Computed values

non-crystalline HfO₂ with 6.7 surface OH groups per square nanometer, (cyclopentadienyl)tris(dimethylamido)hafnium adsorbed on a full inhibitor layer of iodoethane (bound by EtI → C2H5* + I*; 1.7 per nm²), supercell area 1.19 nm², p_gas = 10 Pa | transition-state theory on rev-vdW-DF2//r2SCAN+rVV10 (remark: not checked against measurements; one patch of a glass that a learned potential made; with estimated vibrations) | log10 of the equilibrium fractional coverage of the molecular (non-dissociated) precursor state at 250 °C, ignoring its reactions -7.2
amorphous Si3N4 with 4.3 NH2 and 4.3 NH per nm², bis(cyclopentadienyl)dimethylhafnium adsorbed on a full inhibitor layer of acetic acid (bound by AcOH + NH2* → C2H3O2* + NH3; 4.3 per nm²), 1.16 nm² cell, gas at 10 Pa | transition-state theory on HSE06-D3(BJ)//r2SCAN+rVV10 (remark: not checked against measurements; one patch of a glass that a learned potential made; the slab has a lower form; with estimated vibrations) | log10 of the equilibrium fractional coverage of the molecular (non-dissociated) precursor state at 250 °C, ignoring its reactions -6.1
bare TiN(100), bis(ethylcyclopentadienyl)ruthenium adsorbed on a full inhibitor layer of butylphosphonic acid (bound by BuPO3H2 → PC4H10O3* + ½ H2; 5.6 per nm²), 1.78 nm² cell, gas at 10 Pa | transition-state theory on rev-vdW-DF2//r2SCAN+rVV10 (remark: not checked against measurements; its electronic state is in doubt; with estimated vibrations) | log10 of the equilibrium fractional coverage of the molecular (non-dissociated) precursor state at 250 °C, ignoring its reactions -11.4
bare W(110) surface, H2O adsorbed on a full inhibitor layer of 2,2,6,6-tetramethyl-3,5-heptanedione (enol) (bound by Hthd → C11H19O2* + ½ H2; 1.3 per nm²), supercell area 1.48 nm², p_gas = 10 Pa | transition-state theory on r2SCAN+rVV10 (remark: this method missed its lab check on layers' densities and losses) | log10 of the equilibrium fractional coverage of the molecular (non-dissociated) precursor state at 250 °C, ignoring its reactions -5.4